Computed values

Mn2SnBi (Pnma) by r²SCAN → density 8.07 g/cm³, cohesive energy 3.01 eV/atom, states at Fermi level 0.33 per eV per atom
aragonite CaCO3 by r²SCAN → density 2.97 g/cm³, energy above competing phases -223 meV/atom, cohesive energy 6.08 eV/atom [expt.: density 2.93 g/cm³ (orthorhombic, 298 K); CaCO3 (R-3c): cohesive energy 2849.3 kJ/mol (298 K, enthalpy of atomisation at 298.15 K)]
Cu5BeTe8Cl8 (Ibam) by optB86b-vdW → density 4.87 g/cm³, energy above competing phases 23 meV/atom
HoTi2Al (Cmmm) by r²SCAN → density 5.80 g/cm³, energy above competing phases 66 meV/atom, states at Fermi level 0.93 per eV per atom
senarmontite (Sb2O3) by r2SCAN+rVV10 → density 5.67 g/cm³, energy above competing phases -32 meV/atom, cohesive energy 4.27 eV/atom [expt.: density 5.5837 g/cm³ (senarmontite, cubic, 299 K, X-ray density); Sb2O3 (phase not stated): cohesive energy 4.0547 eV per atom (0 K)]
Ta2O4(CO3) (C2/c) by r2SCAN+rVV10 → density 7.27 g/cm³, energy above competing phases 86 meV/atom, cohesive energy 6.95 eV/atom
Ge3WN4 (P-1) by r²SCAN → density 6.60 g/cm³, energy above competing phases 33 meV/atom, cohesive energy 5.08 eV/atom
HfZnSi2 (P2/m) by r²SCAN → density 7.94 g/cm³, energy above competing phases 29 meV/atom, cohesive energy 4.69 eV/atom, states at Fermi level 0.21 per eV per atom
KAg(NO3)F (Imm2) by r²SCAN → density 3.62 g/cm³, cohesive energy 3.62 eV/atom
V4SiAs4 (P21/m) by r2SCAN+rVV10 → density 6.29 g/cm³, energy above competing phases 47 meV/atom, cohesive energy 4.65 eV/atom, states at Fermi level 0.29 per eV per atom
BeSnBi2 (P3m1) by r2SCAN+rVV10 → density 7.94 g/cm³, energy above competing phases 102 meV/atom, states at Fermi level 0.17 per eV per atom
Li3MgTi6V2N12 (P-1) by r²SCAN → density 4.56 g/cm³, energy above competing phases 27 meV/atom, cohesive energy 5.73 eV/atom, states at Fermi level 0.15 per eV per atom